First-principles data

- Tl3Pb2NpSe6 (space group C2/m): r2SCAN+rVV10 electron mass (along b) 1.0 m_e, electron mass (at 10° from [101]) 1.6 m_e, electron mass (at 12° from [10−1]) 8.0 m_e
- RaCa2MgSi2O8 (space group P-3): r2SCAN electron mass (in the ab plane) 0.38 m_e, electron mass (along c) 0.44 m_e
- C11H16ClN5O2 (space group Cc): r2SCAN+rVV10 electron mass (along c) 5.4 m_e
- BaTb2S4 (space group Pnma): r2SCAN+rVV10 electron mass (along b) 0.31 m_e, electron mass (along c) 0.62 m_e, electron mass (along a) 1.0 m_e
- RbSbTe2 (space group R-3m): r2SCAN+rVV10 electron mass (in the ab plane) 0.13 m_e, electron mass (along c) 1.1 m_e
- RbPbScF6 (space group Imma): r2SCAN electron mass (along b) 0.84 m_e, electron mass (along c) 0.87 m_e, electron mass (along a) 1.1 m_e
- Na2MgNiF6 (space group P21/c): r2SCAN+U electron mass (along b) 12 m_e, electron mass (along a) 22 m_e
- HgCrCl2 (space group C2/m): r2SCAN+U+rVV10 electron mass (at 8° from c) 6.8 m_e, electron mass (at 8° from the normal to the bc plane) 9.9 m_e
- Ca2AgCoN2 (space group Pmmm): r2SCAN electron mass (along b) 0.39 m_e, electron mass (along a) 0.60 m_e, electron mass (along c) 5.4 m_e
- CdNiF5 (space group C2/c): r2SCAN+U electron mass (along b) 1.1 m_e, electron mass (along [101]) 1.4 m_e, electron mass (at 10° from [10−1]) 4.1 m_e
- CaGdON (space group P4/mmm): r2SCAN electron mass (in the ab plane) 0.070 m_e, electron mass (along c) 2.1 m_e
- Zr2OS3 (space group C2/m): r2SCAN electron mass (at 5° from the normal to the bc plane) 1.8 m_e, electron mass (along b) 2.0 m_e, electron mass (at 5° from c) 2.6 m_e
- BaGa2PaBr8 (space group P2/m): r2SCAN+rVV10 electron mass (along b) 4.8 m_e, electron mass (at 2° from [10−1]) 8.9 m_e
- scheelite-type sodium perrhenate: r2SCAN electron mass (in the ab plane) 2.5 m_e, electron mass (along c) 5.8 m_e
- LiCrV(PO4)2F2 (space group P1): r2SCAN+U electron mass (at 4° from a) 2.0 m_e, electron mass (at 16° from [01−1]) 27 m_e
- MgIn2F4 (space group I4/mmm): r2SCAN electron mass (in the ab plane) 0.34 m_e, electron mass (along c) 0.66 m_e